{"formula": "magnesium plumbide (Mg2Pb)", "sg": "No. 225", "case": "[001] axis strained by +3%, remaining dimensions unchanged", "xc": "PBEsol", "min. optical phonon freq. at Γ (imag. as negative) [cm⁻¹]": 163.4}
{"formula": "As2SeTe2", "sg": "No. 166", "xc": "PET-OMat-S+D3(BJ) (machine-learned potential)", "min. optical phonon freq. at Γ (imag. as negative) [cm⁻¹]": 53.41}